Calculated properties

We ran r²SCAN on a free-standing 1.07 nm thick (111) film of NiAl in Pm-3m (13 atomic layers, both faces Al-terminated, with 7.1 N atoms/nm² adsorbed in an ordered layer on the top face, 300 K, current along [10-1]) (remark: not checked against measurements) and found that its conductivity relative to bulk at the same constant relaxation time is 0.258.